Computed values

BeGa₂S₄ [I4̄, no. 82]; r²SCAN+rVV10; rigidity modulus: 41 GPa; Young modulus: 100 GPa
trifluorosulfonium tetrafluoroborate [P2₁2₁2₁, no. 19]; rev-vdW-DF2; formation energy per atom: -2.24 eV atom⁻¹ [experimental value: (SF3)(BF4) (phase not stated): formation enthalpy -2025 kJ/mol (298 K)]
LiLaZn₁₂ [Fm3̄c, no. 226]; r²SCAN; density ρ: 7.19 g/cc; E_hull (compound itself excluded from the hull): -29 meV/atom; cohesive energy: 1.94 eV atom⁻¹; electronic density of states at the Fermi level N(E_F): 0.13 per eV per atom
Y₄Cr₂NbSbO₁₄ [C2, no. 5]; PBEsol, quasi-harmonic to first order; average linear thermal expansion coefficient at room temperature (PBEsol): 8.0 ppm/K; DFT-PBEsol average linear TEC in the range 300–1000 K: 9.3 ppm/K; mode-averaged Grüneisen parameter at room temperature calculated with the PBEsol functional: 1.56; thermal pressure coefficient αK_T at room temperature (PBEsol): 4.20 MPa/K
CsHgAlSe3 [C2/c]; r²SCAN; cell volume per atom: 33.5 Å³/atom
Mg₃CdTe₄ [Pmn2₁, no. 31]; HSE06; formation energy per atom: -0.93 eV atom⁻¹
Hg₂Tl₃ [I4̄3d, no. 220]; r²SCAN; mean imaginary relative permittivity ε″ due to interband transitions in the 800–2500 nm range: 62.4; spectrally averaged (700–1350 nm) volume-normalised absorption of a small nanosphere in water: 2.9 μm² per μm³; spectrally averaged (400–700 nm) volume-normalised absorption of a small nanosphere in water: 20.4 μm² per μm³
SrHfSnS₄(1 0 0) surface [Pnma, no. 62]; r²SCAN+rVV10; IP: 5.16 eV
yttrium(III) telluride [P4₂/mmc, no. 131]; optB86b-vdW; formation energy per atom: -1.40 eV atom⁻¹
Y₃Mg₂In₁₁Sn₂N₁₈ [P3, no. 143], temperature: 300, grain: 50; Boltzmann equation in PET-MAD, on a structure that the potential relaxed and DFT didn't; direction-averaged κ_L for 50 nm grains at room temperature from the phonon BTE with an MLIP: 5.24 W/(m K)
Zn₂GaO₂N [Cmc2₁, no. 36]; HSE06; calculated smallest direct gap: 2.36 eV; calculated electronic band gap E_g with SOC included: 2.36 eV; density ρ: 5.81 g/cc; E_hull (compound itself excluded from the hull): 5 meV/atom
Cu2O3 [Fdd2], temperature: 900, bands: hse06, carriers: electrons, doping: 19; phonons at Γ and the response to a field (r²SCAN); total (electronic + ionic) dielectric constant passed to AMSET: 16.2; effective polar optical phonon energy: 59 meV
TiNbB4 [Immm]; r²SCAN; magnetization M: 0.00 μB/atom
Zr₄BeB₇ [P6̄m2, no. 187]; r²SCAN; rigidity modulus: 224 GPa; Young modulus: 505 GPa
Bi₃SbAs₂ [Cm, no. 8], spin-paired calculation; r²SCAN; cell volume per atom: 30.4 Å³/atom
MgHfS₃ [R3c, no. 161]; GW (G₀W₀@r²SCAN); calculated energy band gap: 3.00 eV
RbTe2O6 [C2/m]; r²SCAN; B_0: 87 GPa
Li₂LaScHg₂Sb₄ [P3̄m1, no. 164], temperature: 300, bands: hse06, doping: 20; r²SCAN's bands fitted to HSE06's (with spin-orbit coupling); HSE06+SOC band gap of the bands used (negative for band overlap): 0.02 eV
Ge5AsTe4 [I4/mmm]; G₀W₀@r²SCAN; Fermi-level band narrowing in r2SCAN-based single-shot GW: -3 %; G0W0 occupied bandwidth (r2SCAN starting point): 9.42 eV; Z(E_F) from r2SCAN-based G0W0: 0.75
MgNiO₂(1 1 2) surface [P4₂/mmc, no. 131]; r²SCAN+U; surface formation energy: 2.86 J m-2
GaAl4 [R-3m]; r²SCAN; density ρ: 3.65 g/cc; E_hull (compound itself excluded from the hull): 36 meV/atom; cohesive energy: 3.41 eV atom⁻¹; electronic density of states at the Fermi level N(E_F): 0.40 per eV per atom
CaPr₂Ni₂ [R3̄m, no. 166]; r²SCAN; B_0: 35 GPa
Zn₃BeS₄ [P4̄3m, no. 215]; r²SCAN; rigidity modulus: 42 GPa; Young modulus: 107 GPa
Ca₆LaN₂ [P3̄m1, no. 164]; vdW-DF-cx; density ρ: 2.56 g/cc; E_hull (compound itself excluded from the hull): 36 meV/atom; electronic density of states at the Fermi level N(E_F): 0.62 per eV per atom